At the r²SCAN+rVV10 level, the ligand transfer F* + SiF2Cl2 → Cl* + SiF3Cl, which hands Cl to a top Si atom (originally bonded to 3 O and 1 F) on α-cristobalite SiO₂(101) slab with a surface concentration of 4.9 F atoms per nm² (cell area 1.63 nm²) shows a Cl-Si separation at the saddle point (bond formed in the reaction) of 2.29 angstrom, a Si-F separation at the saddle point (bond formed in the reaction) of 1.80 angstrom, an interatomic Si-Cl distance in the activated complex (bond cleaved by the reaction) of 2.32 angstrom, an interatomic F-Si distance in the activated complex (bond cleaved by the reaction) of 1.86 angstrom and a lower bound on the barrier's imaginary frequency along the reaction coordinate at the transition state of 137 cm-1.